First-principles data

Crystal; Space group; Case; Method; Result
strontium zirconium tin oxide (Sr2ZrSnO6); #14; -; DFT (PBEsol); V/N 13.4 A^3/atom
C4H12F4O2Se2Sn2; #2; pressurized to 2 GPa; r²SCAN+D3(BJ); "length of lattice vector a 5.404 Å; b lattice parameter 7.388 Å; c-axis lattice parameter 7.575 Å; ρ_calc 3.411 g/cm3; mean NN distance 1.407 Å; shortest O–X distance (X in the first shell) 1.714 Å"
Ti3STe5; #156; under biaxial strain of +2% in the (0001) plane; rev-vdW-DF2; calculated electronic band gap 0.00 eV
Pt2NiAl3 intermetallic; #115; pressurized to 16 GPa; v2-sregTM; electronic density of states near the Fermi level (within about 0.2 eV) 0.460 states/eV per atom